Q: What does ωB97X-D3(BJ) give for the gas-phase abstraction Cu(iPr-amd) + OH → Cu(CH3CH(CH3)NC(CH2)NCH(CH3)CH3) + H2O (iPr-amd: N,N'-diisopropylacetamidinate)?
A: The Hirshfeld charge on the Cu in the first product is 0.37 e, the O-H distance (new bond in the second product) is 0.96 Å, the O-H Mayer bond order (new bond in the second product) is 1.00 and the Hirshfeld charge on the O in the second product is -0.33 e.

Task: estimate the ωB97X-D3(BJ) result for the gas-phase abstraction Cu(iPr-amd) + OH → Cu(CH3CH(CH3)NC(CH3)NC(CH3)CH3) + H2O (iPr-amd: N,N'-diisopropylacetamidinate).
Answer: Hirshfeld charge on the Cu in the first product 0.34 e, O-H distance (new bond in the second product) 0.96 Å, O-H Mayer bond order (new bond in the second product) 1.00 and Hirshfeld charge on the O in the second product -0.33 e

Task: estimate the ωB97X-D3(BJ) result for the gas-phase abstraction Cu(iPr-amd) + CH3 → Cu(CH3CH(CH2)NC(CH3)NCH(CH3)CH3) + CH4 (iPr-amd: N,N'-diisopropylacetamidinate).
Answer: Hirshfeld charge on the Cu in the first product 0.43 e, C-H distance (new bond in the second product) 1.10 Å, C-H Mayer bond order (new bond in the second product) 1.00 and Hirshfeld charge on the C in the second product -0.17 e